Task: estimate the GGA-PBEsol result for Rb2PdF2Cl2 in Pmm2 (remark: doubtful).
Answer: directional harmonic mean hole mass ⟨1/mh*⟩⁻¹ 2.246 m₀

Q: What does r²SCAN give for AlGa3AsSb3 in Pmm2?
A: The directional harmonic mean hole mass ⟨1/mh*⟩⁻¹ is 0.108 m₀, the max. Γ phonon freq. (computed cell) is 335.1 cm⁻¹ and the mixing enthalpy with respect to Pmm2 Ga₄AsSb₃ and Pmm2 Al₄AsSb₃ is -7.102 meV per atom.

Task: estimate the GGA-PBEsol result for orthorhombic LuY₂N₃ in #44.
Answer: directional harmonic mean hole mass ⟨1/mh*⟩⁻¹ 1.512 m₀, VRH shear modulus G 34.03 GPa, Young's modulus (Voigt–Reuss–Hill average) 93.47 GPa, isotropic Poisson ratio (VRH) 0.373 and longitudinal sound velocity vl (polycrystalline) 5.168 km/s

Q: What does r²SCAN give for tetragonal Cs₂PtF₄Cl₂ in #139?
A: The directional harmonic mean hole mass ⟨1/mh*⟩⁻¹ is 2.520 m₀.